S-covered Ni(111) at a coverage of 9.6 S atoms/nm², starting from the clean surface, 0.62 nm² cell by r2SCAN+rVV10 (remark: a rebuilt layer, which a real surface needn't reach; from a provisional projection; its electronic state is in doubt) -> ICOHP prior to modification, averaged over the intact Ni–Ni back bonds of a lifted surface Ni that ends up bound to 3 added S -1.15 eV, average ICOHP of the intact back bonds to Ni after modification, for a lifted surface Ni atom bonded to 3 added S -0.48 eV